We ran M06-SX on MgIn2SnN4 in #121 and found that its theoretical smallest direct gap is 1.628 eV.